Calculated properties

1. gas-phase dissociation MoO2Cl(OEt)⁻ → MoOCl(OEt) + O⁻: ωB97M-V//ωB97X-D3(BJ) (remark: not checked against measurements; unsure, as CCSD(T) disagrees) dissociation energy at 0 K 6.64 eV
2. dissociation of W(CO)3(N2)⁺ into W(CO)2(N2)⁺ and CO in the gas phase: ωB97M-V//ωB97X-D3(BJ) (remark: not checked against measurements; far from the other functionals) dissociation energy at 0 K 1.95 eV
3. the gas-phase dissociation VO(OiPr)⁺ → VO + OiPr⁺ (rearranged): ωB97M-V//ωB97X-D3(BJ) (remark: not checked against measurements; unsure, as CCSD(T) disagrees) dissociation energy at 0 K 2.02 eV
4. the gas-phase dissociation AlMe2(CF3)⁻ → AlMe2⁻ + CF3: ωB97M-V//ωB97X-D3(BJ) (remark: not checked against measurements) dissociation energy at 0 K 3.31 eV
5. the gas-phase dissociation BH3(OMe2)⁺ → BH2(OMe2) + H⁺: ωB97M-V//ωB97X-D3(BJ) (remark: not checked against measurements) dissociation energy at 0 K 8.94 eV
6. the gas-phase dissociation La(vinyl)Cl2⁺ (rearranged) → La(vinyl)Cl⁺ + Cl: ωB97M-V//ωB97X-D3(BJ) (remark: not checked against measurements) dissociation energy at 0 K 2.44 eV
7. gas-phase reaction CuCl(NH2)⁻ → CuCl⁻ + NH2: ωB97M-V//ωB97X-D3(BJ) (remark: not checked against measurements; the double hybrid and the other functionals disagree) dissociation energy at 0 K 3.70 eV
8. gas-phase dissociation SiCl3(OPh)⁺ → SiCl2(OPh)⁺ + Cl: ωB97M-V//ωB97X-D3(BJ) (remark: not checked against measurements) dissociation energy at 0 K 3.52 eV
9. gas-phase reaction MoSF2⁻ → MoF2 + S⁻: ωB97M-V//ωB97X-D3(BJ) (remark: not checked against measurements) dissociation energy at 0 K 4.58 eV
10. gas-phase dissociation Si(vinyl)Cl⁻ → Si(vinyl) + Cl⁻: ωB97M-V//ωB97X-D3(BJ) (remark: not checked against measurements) dissociation energy at 0 K 2.03 eV
11. the gas-phase dissociation ScCl3(NH3)⁺ → ScCl3 + NH3⁺: ωB97M-V//ωB97X-D3(BJ) (remark: not checked against measurements) dissociation energy at 0 K 1.48 eV
12. loss of H2O⁺ from gaseous W(CO)5(OH2)⁺ to leave neutral W(CO)5: ωB97M-V//ωB97X-D3(BJ) (remark: not checked against measurements; far from the other functionals) dissociation energy at 0 K 6.19 eV
13. gas-phase dissociation Ta(allyl)Cl4⁺ (rearranged) → TaCl4 + allyl⁺: ωB97M-V//ωB97X-D3(BJ) (remark: not checked against measurements) dissociation energy at 0 K 1.44 eV
14. gas-phase dissociation V(OMe)4⁺ → V(OMe)3⁺ + OCH3: ωB97M-V//ωB97X-D3(BJ) (remark: not checked against measurements) dissociation energy at 0 K 3.02 eV
15. the gas-phase dissociation IrO(OH)2⁺ → Ir(OH)2 + O⁺: ωB97M-V//ωB97X-D3(BJ) (remark: not checked against measurements; includes a large, rough spin-orbit shift; a ground state's spin is unsure; spin-contaminated) dissociation energy at 0 K 9.05 eV
16. W + H⁻ dissociation channel of gas-phase WH⁻: ωB97M-V//ωB97X-D3(BJ) (remark: not checked against measurements; includes a large, rough spin-orbit shift; a ground state's spin is unsure) dissociation energy at 0 K 3.10 eV
17. gas-phase dissociation TiCpF3⁻ → TiF3 + Cp⁻: ωB97M-V//ωB97X-D3(BJ) (remark: not checked against measurements) dissociation energy at 0 K 2.58 eV
18. gas-phase dissociation Se(OMe)⁻ → Se + OCH3⁻: ωB97M-V//ωB97X-D3(BJ) (remark: not checked against measurements) dissociation energy at 0 K 2.68 eV
19. the gas-phase dissociation MoF6⁻ → MoF5 + F⁻: ωB97M-V//ωB97X-D3(BJ) (remark: not checked against measurements) dissociation energy at 0 K 4.45 eV
20. gas-phase dissociation GaMe(vinyl)⁻ → Ga(vinyl)⁻ + CH3: ωB97M-V//ωB97X-D3(BJ) (remark: not checked against measurements) dissociation energy at 0 K 2.51 eV
21. fragmentation of gaseous HfO⁺ to Hf⁺ and neutral O: ωB97M-V//ωB97X-D3(BJ) (remark: not checked against measurements; includes a large, rough spin-orbit shift; spin-contaminated; an atom's spin-orbit lowering may be too small) dissociation energy at 0 K 6.67 eV
22. gas-phase dissociation ZrCl3(StBu)⁻ → ZrCl3 + StBu⁻: ωB97M-V//ωB97X-D3(BJ) (remark: not checked against measurements) dissociation energy at 0 K 3.20 eV
23. the gas-phase dissociation SiF2(NH2)⁺ → SiF(NH2)⁺ + F: ωB97M-V//ωB97X-D3(BJ) (remark: not checked against measurements) dissociation energy at 0 K 6.28 eV
24. Si(SiCl3)Cl2⁺ formation from gaseous Si2Cl6⁺ by neutral loss of Cl: ωB97M-V//ωB97X-D3(BJ) (remark: not checked against measurements) dissociation energy at 0 K 2.28 eV